DFT results

PtTe2/WSe2 vdW heterojunction | r2SCAN+rVV10 with HSE06 band edges (remark: this method failed a lab check: barrier for holes) | valence-band offset (WSe2 minus PtTe2) -0.651 eV
Sb2Te3/HfSSe vdW heterojunction | r2SCAN+rVV10 with HSE06 band edges (remark: this method failed a lab check: barrier for holes) | valence-band offset (HfSSe minus Sb2Te3) -0.911 eV
BiOCl on PtSeTe | r2SCAN+rVV10 with HSE06 band edges (remark: this method failed a lab check: barrier for holes) | valence-band offset (PtSeTe minus BiOCl) 3.31 eV
GeS/ZrS3 vdW heterojunction | r2SCAN+rVV10 with HSE06 band edges (remark: this method failed a lab check: barrier for holes) | valence-band offset (ZrS3 minus GeS) -1.12 eV
SnS/WTeS vdW heterojunction | r2SCAN+rVV10 with HSE06 band edges (remark: this method failed a lab check: barrier for holes) | valence-band offset (WTeS minus SnS) -0.804 eV
SnS on Bi2Te3 | r2SCAN+rVV10 with HSE06 band edges (remark: unreliable, as it has next to no gap; this method failed a lab check: barrier for holes) | valence-band offset (Bi2Te3 minus SnS) -0.412 eV
PbFI on PtSe2 | r2SCAN+rVV10 with HSE06 band edges (remark: this method failed a lab check: barrier for holes) | valence-band offset (PtSe2 minus PbFI) 1.17 eV
SnSe/WS2 vdW heterojunction | r2SCAN+rVV10 with HSE06 band edges (remark: this method failed a lab check: barrier for holes) | valence-band offset (WS2 minus SnSe) -1.08 eV
HgI2 on In2Se3-tet | r2SCAN+rVV10 with HSE06 band edges (remark: this method failed a lab check: barrier for holes) | valence-band offset (In2Se3-tet minus HgI2) 0.952 eV
ZrSe2/InSe vdW heterojunction | r2SCAN+rVV10 with HSE06 band edges (remark: this method failed a lab check: barrier for holes) | valence-band offset (InSe minus ZrSe2) -0.487 eV
PtTe2/BiITe vdW heterojunction | r2SCAN+rVV10 with HSE06 band edges (remark: unreliable, as it has next to no gap; this method failed a lab check: barrier for holes) | valence-band offset (BiITe minus PtTe2) -1.19 eV
WTeSe on Mo0.75W0.25Se2 | r2SCAN+rVV10 with HSE06 band edges (remark: this method failed a lab check: barrier for holes) | valence-band offset (Mo0.75W0.25Se2 minus WTeSe) -0.135 eV
GaS/PtO2 vdW heterojunction | r2SCAN+rVV10 with HSE06 band edges (remark: this method failed a lab check: barrier for holes) | valence-band offset (PtO2 minus GaS) -1.38 eV
CdBr2 on BiITe | r2SCAN+rVV10 with HSE06 band edges (remark: this method failed a lab check: barrier for holes) | valence-band offset (BiITe minus CdBr2) 2.11 eV
ScOBr/ZrNI vdW heterojunction | r2SCAN+rVV10 with HSE06 band edges (remark: this method failed a lab check: barrier for holes) | valence-band offset (ZrNI minus ScOBr) 2.74 eV
MoTe2 on MgAl2S4 | r2SCAN+rVV10 with HSE06 band edges (remark: this method failed a lab check: barrier for holes) | valence-band offset (MgAl2S4 minus MoTe2) -0.917 eV
PtSSe/arsenene vdW heterojunction | r2SCAN+rVV10 with HSE06 band edges (remark: this method failed a lab check: barrier for holes) | valence-band offset (arsenene minus PtSSe) 0.276 eV
SrFI on WSe2 | r2SCAN+rVV10 with HSE06 band edges (remark: this method failed a lab check: barrier for holes) | valence-band offset (WSe2 minus SrFI) 1.97 eV
HfS2 on Cu2WS4 | r2SCAN+rVV10 with HSE06 band edges (remark: this method failed a lab check: barrier for holes) | valence-band offset (Cu2WS4 minus HfS2) 0.503 eV
CdPSe3/WSTe vdW heterojunction | r2SCAN+rVV10 with HSE06 band edges (remark: this method failed a lab check: barrier for holes) | valence-band offset (WSTe minus CdPSe3) 1.59 eV
WSi2N4/Bi2Se3 vdW heterojunction | r2SCAN+rVV10 with HSE06 band edges (remark: this method failed a lab check: barrier for holes) | valence-band offset (Bi2Se3 minus WSi2N4) -0.626 eV
ZrSeS/MoxW1−xS2 (x = 0.5) vdW heterojunction | r2SCAN+rVV10 with HSE06 band edges (remark: this method failed a lab check: barrier for holes) | valence-band offset (Mo0.5W0.5S2 minus ZrSeS) 0.148 eV
BiOCl/In2Se3-down vdW heterojunction | r2SCAN+rVV10 with HSE06 band edges (remark: this method failed a lab check: barrier for holes) | valence-band offset (In2Se3-down minus BiOCl) 2.69 eV
PtSeS on InSe | r2SCAN+rVV10 with HSE06 band edges (remark: this method failed a lab check: barrier for holes) | valence-band offset (InSe minus PtSeS) 0.221 eV
BN/GeS vdW heterojunction | r2SCAN+rVV10 with HSE06 band edges (remark: this method failed a lab check: barrier for holes) | valence-band offset (GeS minus BN) 1.28 eV
GaS/SiH vdW heterojunction | r2SCAN+rVV10 with HSE06 band edges (remark: this method failed a lab check: barrier for holes) | valence-band offset (SiH minus GaS) 1.26 eV
PtS2/SnS vdW heterojunction | r2SCAN+rVV10 with HSE06 band edges (remark: this method failed a lab check: barrier for holes) | valence-band offset (SnS minus PtS2) 1.42 eV
WSeS on PtSSe | r2SCAN+rVV10 with HSE06 band edges (remark: this method failed a lab check: barrier for holes) | valence-band offset (PtSSe minus WSeS) -0.121 eV
MoSSe/MoxW1−xS2 (x = 0.5) vdW heterojunction | r2SCAN+rVV10 with HSE06 band edges (remark: this method failed a lab check: barrier for holes) | valence-band offset (Mo0.5W0.5S2 minus MoSSe) -0.451 eV
BN on WTeSe | r2SCAN+rVV10 with HSE06 band edges (remark: this method failed a lab check: barrier for holes) | valence-band offset (WTeSe minus BN) 1.32 eV
Mo0.75W0.25S2 on MoS2 | r2SCAN+rVV10 with HSE06 band edges (remark: this method failed a lab check: barrier for holes) | valence-band offset (MoS2 minus Mo0.75W0.25S2) -0.0922 eV
Mo0.5W0.5Te2 on InSe | r2SCAN+rVV10 with HSE06 band edges (remark: this method failed a lab check: barrier for holes) | valence-band offset (InSe minus Mo0.5W0.5Te2) -1.49 eV